Simulation summary

previously adsorbate-free (-111) face of monoclinic-phase HfO2 in which 6.9 oxygen atoms per nm² have been exchanged for sulfur, reaction O(surface) + H2S(g) → S(surface) + H2O(g), 1.31 nm² surface cell by RPBE//r²SCAN+rVV10 (remark: not checked against measurements; a rebuilt layer, which a real surface needn't reach) → mean energy change of the reaction on going from zero to this coverage 0.32 eV, mean reaction energy between 5.3 nm⁻² and this coverage 0.41 eV